First-principles data

formula & system & method & remark & result \\
\hline
AlCl3 adsorbed on amorphous SiO2 (F: 4.1 nm⁻²) & intact molecule, surface coverage 0.69 nm^-2 & r²SCAN+rVV10 & one small patch, and a learned potential made the glass; the surface is metastable, as it has a lower form & net Bader charge of the adsorbate 0.03 e; vacuum energy level shift on adsorption 0.75 eV \\
hexagonal close-packed osmium & - & r²SCAN (VASP) & not checked against measurements & resistivity–mean free path product for transport along a, constant-λ approximation 6.56 ×10⁻¹⁶ Ω m²; ρ₀λ product along c (constant mean free path approximation) 4.38 ×10⁻¹⁶ Ω m²; directionally averaged resistivity–mean free path product, constant-λ approximation 5.63 ×10⁻¹⁶ Ω m² \\
EtSH adsorbed on bare monoclinic HfO2(-111) & coverage 0.76 per nm², reacted: split into C2H5S (on Hf) and H (on O), 1 S-H bond opened & rev-vdW-DF2//r²SCAN+rVV10 & not checked against measurements; other products may be lower & energy of reactive adsorption from the gas phase, negative for exothermic adsorption -1.41 eV \\
encounter complex for gas-phase conversion of MoCl4 and SiH2Cl2 into MoHCl3 and SiHCl3 by ligand exchange & in the S = 1 spin state & ωB97X-D3(BJ) & - & r_Si–Cl (bond formed during the reaction) 3.28 Å; Mayer bond order of the Si–Cl bond formed in the reaction 0.06 \\
gas-phase DEA reaction TiCl3(NC4H8) + e⁻ → TiCl2(NC4H8) + Cl⁻ & ligand: pyrrolidino & ωB97M-V//ωB97X-D3(BJ) & not checked against measurements & thermodynamic threshold energy at 0 K 0.40 eV \\
amorphous multicomponent oxide with In, Ga and Zn cations in a mole ratio of 1:2:1 & Ga atom (bonded to 4 O at 1.79 to 1.89 Å), undefected host, quenched structure no. 3 & r2SCAN meta-GGA & such values missed their lab check; a learned potential made the glass & gallium-71 quadrupolar coupling C_Q 19.4 MHz; asymmetry parameter η of the electric field gradient tensor 0.58 \\
single ruthenium adatom on Cu(111) whose surface layer is a quarter Pt & - & transition-state theory on r²SCAN+rVV10 & not checked against measurements; the added element's arrangement is assumed & hopping rate per path in the easiest direction at 25 °C 1e+10 s⁻¹; hopping rate per path in the easiest direction at 100 °C 2.9e+10 s⁻¹; hopping rate per path in the easiest direction at 250 °C 9.9e+10 s⁻¹ \\
gas-phase reaction cyclo[CH(CH2CH3)CH2CH2CH2CH2] → cyclo[C(CH2CH3)CH2CH2CH2CH] + H2 & - & rev-vdW-DF2//PBE0-D3(BJ) & not checked against measurements & ΔrH(298 K) 91.4 kJ/mol \\